Calculated properties

Crystal  System  Theory  Remark  Result
the second transition state in the aqueous cleavage of the B-O bond of B(OH)2-OSi(OH)3 (a cluster model of borosilicate glass) by HF with H3O⁺  3 further explicit waters, etchant at 1 mol/L, its parts already together, associative path; at this point: H transfer  ωB97M-V/SMD//B3LYP-D4  -  Wiberg bond index of the B–O bond to the leaving group 0.77; charge of the central B in Knizia's intrinsic atomic orbital scheme 0.96 e; partial charge on the leaving oxygen from intrinsic atomic orbital analysis -0.90 e
MgCp2 adsorbed on bare Pt(111)  molecular adsorbate, areal density 0.94 nm⁻²  r2SCAN+rVV10  partly dissociated, with a bond stretched by over 18%  minimum Mg-Pt distance between adsorbate Mg and surface Pt 2.63 Å; minimum C-Pt distance between adsorbate C and surface Pt 2.12 Å; maximum change in Mg–C bond length upon adsorption 0.613 Å; maximum change in C–C bond length upon adsorption 0.054 Å; maximum change in C–H bond length upon adsorption 0.020 Å